Computed values

ordered Mg₀.₅Zn₀.₅Te (Pna2₁) by HSE06 -> calculated least direct gap 2.84 eV